Calculated properties

- ZrTi<sub>3</sub>CrN<sub>5</sub> (zirconium titanium chromium nitride) (I4mm, no. 107): RPBE net spin moment 0.24 Bohr magnetons per atom
- MgB<sub>2</sub>ZrO<sub>6</sub> (R-3, no. 148), (0001) in-plane biaxial strain of -0.75%: PBE cell volume per atom 10.2 Å³ per atom
- ordered Ge<sub>0.2</sub>Si<sub>0.8</sub>C (I-4, no. 82): HSE06 calculated smallest direct gap 2.987 eV
- intermetallic AuAg<sub>3</sub> (R-3m, no. 166): PET-OMat-S (machine-learned potential) cell volume per atom 17.8 Å³ per atom